DFT results

(11-20) BiGaO3 surface (R3c, rhombohedral), 11.0 Å thick film
functional: DFT (PBEsol)
specific surface energy: 1.0 J m⁻²

(11-20) SrBi2O6 surface (P-31m, trigonal), 11.1 Å thick film
functional: DFT (PBEsol)
ionization energy: 7.0 eV

Li2MgSi (P-43m), N substituting for Si, 1 in 8
functional: DFT (PBEsol)
theoretical gap between the highest occupied and lowest unoccupied levels: 0.000 eV

Ge5C (I-4m2), Ga substituting for C, 1 in 5
functional: DFT-LDA
remark: doubtful: it includes the strain energy of another functional's geometry
substitutional energy: -3.2 eV